Ag2Al2Cu in Immm, #71, (001) face, 13.6 Å thick film by PW91 -> calculated band gap 0.00 eV
Li3SbS3 in R-3 by HSE03 -> calculated band gap 2.59 eV